Computed values

When the monoclinic Mg3NiGa3 (20-1) surface (space group C2/m) (treated as non-magnetic) is calculated with DFT (r2SCAN), the surface formation energy is 0.80 J m-2. We ran DFT (r2SCAN) on the rhombohedral SrAl2ThO6 (01-15) surface (space group R32) and found that its surface formation energy is 1.36 J m-2. When the triclinic GdAgHg7Cd3Te4Se8 (100) surface (space group P1) is calculated with r²SCAN+rVV10, the surface formation energy is 0.32 J m-2. When the monoclinic Y11AgNb3IO28 (100) surface (space group P2) is calculated with DFT (r2SCAN) (remark: may be polar), the surface formation energy is 1.01 J m-2. When the monoclinic Rb2PdGeO4 (101) surface (space group P21) is calculated with DFT (r2SCAN), the surface formation energy is 0.52 J m-2. We ran DFT (r2SCAN) on the triclinic PbLa7GaAl7O24 (10-1) surface (space group P1) and found that its surface formation energy is 1.54 J m-2. We ran r²SCAN+rVV10 on the (001) surface of NaLiMgGeSe4 (space group I-4) and found that its surface formation energy is 0.59 J m-2. We ran r²SCAN+rVV10 on the cubic La3CSb (111) surface (space group Pm-3m) (remark: perhaps lowered by a distortion) and found that its surface formation energy is 0.89 J m-2. We ran r²SCAN+rVV10 on the monoclinic Tl6Cd2Br3Cl7 (001) surface (space group Cm) (remark: perhaps lowered by a distortion) and found that its surface formation energy is 0.32 J m-2. We ran r²SCAN+rVV10 on the rhombohedral KLaTe2 (10-11) surface (space group R-3m) and found that its surface formation energy is 0.56 J m-2. When the monoclinic Sc6Se5S (131) surface (space group C2/m) is calculated with DFT (r2SCAN), the surface formation energy is 0.59 J m-2. When the (100) surface of Ba7Ta8O24 (space group Pm-3m) is calculated with DFT (r2SCAN), the surface formation energy is 1.21 J m-2. We ran r²SCAN+rVV10 on the hexagonal Mg2RhGa (0001) surface (space group P63/mmc) and found that its surface formation energy is 0.98 J m-2. When the monoclinic Y3Pt4Al7 (111) surface (space group C2/m) is calculated with DFT (r2SCAN), the surface formation energy is 1.55 J m-2. We ran r²SCAN+rVV10 on the (100) surface of As4S6 (space group Fd-3m) and found that its surface formation energy is 0.10 J m-2. When the orthorhombic Ho3Ga5 (010) surface (space group Cmcm) is calculated with DFT (r2SCAN), the surface formation energy is 1.27 J m-2.